ScMnGa [P4/nmm] | r2SCAN (remark: doubtful) | minimum optical phonon frequency ω_min at the Γ point (imaginary modes negative) 112.8 cm^-1